Simulation summary

crystal  symmetry  method  remark  formation energy [eV per atom]  measured
triclinic C10H6Cl2AuI4N2  P-1, No. 2  vdW-DF-C09  doubtful: it includes the strain energy of another functional's geometry  0.0  -
hexagonal ZrNbMo2S8 (zirconium niobium molybdenum sulfide)  P-6m2, No. 187  HSE06+D3(BJ)  doubtful: it includes the strain energy of another functional's geometry  -1.2  -
trigonal Ag3In2 intermetallic  P-3m1, No. 164  AM05  -  0.0  -
trigonal ScTiHfN (scandium titanium hafnium nitride)  P-3m1, No. 164  GGA-PBEsol  -  -1.0  -
monoclinic TiPtSe4 (titanium platinum selenide)  P2/m, No. 10  vdW-DF-C09  doubtful: it includes the strain energy of another functional's geometry  -0.7  -
rhombohedral PdSrAs2O6  R3m, No. 160  rSCAN  -  -1.3  -
monoclinic HfSTe  P2/m, No. 10  PET-MAD-S 1.6 (machine-learned potential)  doubtful: it includes the strain energy of another functional's geometry  -1.4  -
ZrTa2Ti3Sn3  Amm2  GGA-PBEsol  -  -0.2  -
rhombohedral CuCePO  R-3m, No. 166  BEEF-vdW  doubtful: it includes the strain energy of another functional's geometry  -1.8  -
triclinic HgBeGe2As4  P1, No. 1  GGA-PBEsol  -  0.0  -
rhombohedral ScWN3 (scandium tungsten nitride)  R3c, No. 161  DFT-LDA  doubtful: it includes the strain energy of another functional's geometry  -1.3  -
tetragonal VNi2Si3 (vanadium nickel silicide)  I-42d, No. 122  SevenNet-l3i5 (machine-learned potential)  -  -0.4  -
rock-salt GaN  Fm-3m  RPA@r²SCAN  -  -0.2  GaN (P63mc): formation enthalpy -37.7 kcal/mol, or -0.817 eV/atom (N2 equilibrium pressure)
orthorhombic Ba2Bi2O5 (barium bismuth oxide)  Ima2, No. 46  MACE-MPA-0 (machine-learned potential)  -  -2.0  -
monoclinic Au3GaSbBi  P21/m, No. 11  GGA-PBEsol  -  -0.1  -
Cu5Al4  I4/mmm  PET-MAD-S 1.6 (machine-learned potential)  -  -0.2  -
cubic Cr2AuSe4 (chromium gold selenide)  Fd-3m, No. 227  N12  -  -0.3  -
tetragonal Pb4V3O10 (lead vanadium oxide)  I4/mmm, No. 139  mBEEF  doubtful: it includes the strain energy of another functional's geometry  -1.9  -
rhombohedral Hg2Pb2SeTe3  R-3m, No. 166  r²SCAN  -  -0.3  -
monoclinic TaMo2Se6 (tantalum molybdenum selenide)  Cm, No. 8  rev-vdW-DF2  -  -0.7  -
monoclinic HfAg2Ba2Se4S  Cm, No. 8  PET-OMAD-S (machine-learned potential)  -  -1.3  -
orthorhombic Ta6W5Co intermetallic  Immm, No. 71  HSE  -  0.0  -
rhombohedral SrZn2Au2Al2 intermetallic  R-3m, No. 166  GGA-PBEsol  -  -0.4  -
orthorhombic La2NiAs (lanthanum nickel arsenide)  Pnma, No. 62  GGA-PBEsol  -  -0.9  -
hexagonal Hf6CoSe2 (hafnium cobalt selenide)  P-62m, No. 189  WC  doubtful: it includes the strain energy of another functional's geometry  -0.7  -
monoclinic WMnSe4 (tungsten manganese selenide)  C2/m, No. 12  rev-vdW-DF2  -  -0.3  -
tetragonal SnHgSTe  I-4m2, No. 119  r²SCAN+rVV10  -  -0.2  -
tetragonal MnRh5Cu2 intermetallic  I4/mmm, No. 139  r²SCAN  -  -0.1  -
monoclinic HfSnPt2S8 (hafnium tin platinum sulfide)  C2/m, No. 12  rev-vdW-DF2  -  -0.8  -
tetragonal SnCdNaKS4  I-4, No. 82  PET-OMat-S (machine-learned potential)  -  -0.8  -
monoclinic HgCd4S4Te  Cm, No. 8  GGA-PBEsol  -  -0.5  -
monoclinic PbTi4SiN2  P2/m, No. 10  GGA-PBEsol  -  -1.1  -